Calculated properties

[HSEsol] Ga3AlP4 [Pmn21]: ΔHf = -0.5 eV atom⁻¹
[HSE06+D3] Bi2 K1 Li4 Mg2 Sb1 [#160]: ΔHf = -0.6 eV atom⁻¹
[r2SCAN+rVV10] Y5C18P4 [P-3m1]: ΔHf = -0.6 eV atom⁻¹
[r2SCAN+rVV10] Cu2BeSnTe4 [I-4]: ΔHf = -0.2 eV atom⁻¹
[r2SCAN+U] Ca1 Cr1 O7 P2 [#2]: ΔHf = -2.7 eV atom⁻¹
[r²SCAN] Ca2 N1 Na2 [#166]: ΔHf = -0.5 eV atom⁻¹
[PBE0] CaB2O4 [Pbcn]: ΔHf = -2.8 eV atom⁻¹ [measured: formation enthalpy = -2031 kJ/mol, or -3.0071 eV/atom (298 K)]
[r²SCAN] Au1 Sb2 [#205]: ΔHf = -0.1 eV atom⁻¹ [measured: formation enthalpy = -19.46 kJ/mol (298 K)]
[optB86b-vdW] C2 F2 O2 Ru1 [#64]: ΔHf = -1.0 eV atom⁻¹
[r2SCAN+rVV10] LiGe3N4 [Pca21]: ΔHf = -0.4 eV atom⁻¹
[r2SCAN+rVV10] Ag1 Bi1 O1 S1 [#129]: ΔHf = -0.8 eV atom⁻¹
[r2SCAN+rVV10] Au6 Pd4 Po4 Te7 [#12]: ΔHf = -0.1 eV atom⁻¹
[r2SCAN+rVV10] Al2 O12 Si4 [#2]: ΔHf = -2.9 eV atom⁻¹
[r2SCAN+rVV10] Co5 Ge5 Li3 Sc1 Ti1 V3 [#44]: ΔHf = -0.4 eV atom⁻¹
[r2SCAN+rVV10] NaGaAs4 [Pnma]: ΔHf = -0.3 eV atom⁻¹
[PBEsol] Al1 Si1 Y2 [#38]: ΔHf = -0.7 eV atom⁻¹
[r2SCANh] Sc7Sb9S24 [P1]: ΔHf = -1.1 eV atom⁻¹
[r²SCAN] As4 Sc5 Te1 [#71]: ΔHf = -1.6 eV atom⁻¹
[HSE06] B4 Bi2 Mg1 O10 [#14]: ΔHf = -2.2 eV atom⁻¹
[r²SCAN] cotunnite-type CaF2: ΔHf = -4.2 eV atom⁻¹ [measured: CaF2 (Fm-3m): formation enthalpy = -1228 kJ/mol (298 K)]
[r2SCAN+U] NbV3O4(PO4)4 [P4]: ΔHf = -2.5 eV atom⁻¹
[r2SCAN+U] Mn2VO6 [P42/mnm]: ΔHf = -2.1 eV atom⁻¹
[r²SCAN] B2 Ba1 C16 [#65]: ΔHf = -0.1 eV atom⁻¹
[rev-vdW-DF2] Nb2 S1 [#129]: ΔHf = -0.7 eV atom⁻¹
[r²SCAN] Al6 Ge5 [#167]: ΔHf = 0.0 eV atom⁻¹
[r2SCAN+U] Hf1 Na2 Ni1 O4 [#13]: ΔHf = -2.5 eV atom⁻¹
[HSE06] AgCuTh2N2S2 [P-4m2]: ΔHf = -1.4 eV atom⁻¹
[r2SCANh] pre-perovskite PbTiO3 [I4/m]: ΔHf = -2.6 eV atom⁻¹ [measured: PbTiO3 (tetragonal, P4mm): formation enthalpy = -1145.2 kJ/mol (298 K)]
[r2SCAN+rVV10] Al11 Cu4 Mn13 Te32 [#156]: ΔHf = -0.5 eV atom⁻¹
[r²SCAN] LaAlWO6 [P312]: ΔHf = -3.1 eV atom⁻¹
[r2SCAN+rVV10] Nb1 S2 [#12]: ΔHf = -1.2 eV atom⁻¹ [measured: Nb1 S2 (phase not stated): formation enthalpy = -356 kJ/mol (298.15 K)]
[r2SCAN+rVV10] AlGe2S4 [Fd-3m]: ΔHf = -0.5 eV atom⁻¹